DFT results

- amorphous Ga-Zn oxide (Ga:Zn = 5:1), Ga atom (bonded to 4 O at 1.83 to 1.93 Å), defect-free, quenched sample 8: LAK on r2SCAN geometries (remark: such values missed their lab check; a learned potential made the glass; the sign means little, as η is near 1) quadrupole coupling C_Q of ⁷¹Ga 18.9 MHz